Calculated properties

formula & symmetry & method & remark & result \\
\hline
monoclinic MgInAlO4 & C2/m, #12 & r²SCAN+U, scaled to measurement & - & r2SCAN+U ²E → ⁴A₂ transition energy of Mn⁴⁺ 1.93 eV \\
trigonal AgAuBe68 & P3, #143 & r²SCAN & - & V/N 8 A^3/atom \\
rhombohedral PbSnF6 & R-3, #148 & HSE06 & - & calculated min. direct gap 7.06 eV \\
(105) tetragonal CsPt2P2 surface & I4/mmm, #139 & PBE & perhaps lowered by a distortion & E_surf 0.3 J/m^2 \\